First-principles data

Formula; Case; Method; Remark; Result
bare (100)-oriented germanium surface with asymmetric dimers in a primitive (2×2) pattern; "C atom (in CO; bonded to O, and to Ge of the surface) of reacted W(CO)6 (split into C5O5W (on Ge) and CO (on Ge)), adsorbed at a surface density of 0.78 × 10¹⁴ per cm²"; r²SCAN ΔSCF on r²SCAN+rVV10 geometries; "its lab check passed, but had no case like this; other products may be lower; less sure, as electrons probably drifted into a level that the hole pulls down"; C 1s binding energy (referenced to the vacuum level of the adsorbate-free surface, calibrated to one measured line) 291.45 eV
short-circuited capacitor of monoclinic P21/c HfO2 (001) between O-terminated RuO2(100) electrodes; 8 cation planes thick, clamped to the polar phase's lattice, twofold axis a along the polar phase's long axis, rutile RuO2 strained to fit the film, single domain, at the wider of its two interfaces; r²SCAN+rVV10; "not checked against measurements; an electrode reconstructed; an interface reacted; the film reconstructed here"; "number of contacts per unit area between film Hf and electrode Ru atoms 14.0 per nm²; minimum d(Hf–Ru) across the interface (film Hf, electrode Ru) 2.78 Å; average Hf(film)–Ru(electrode) bond length 3.34 Å"
EtSH adsorbed on 4H-SiC(000-1), with one H on each top C atom; molecularly adsorbed at 1.02 per nm²; r²SCAN+rVV10; -; minimum nonbonded H(ads)···H(surf) distance 2.21 Å
Ag solute at the (11-23)[1-100] symmetrical tilt grain boundary in hcp Ru; solute coverage of one atom per 0.83 nm²; r2SCAN meta-GGA; "not checked against measurements; the host has moments that may be an artifact"; free surface segregation energy E_seg (bulk Ru substitutional reference, most stable site on either fracture surface, exothermic negative) -2.60 eV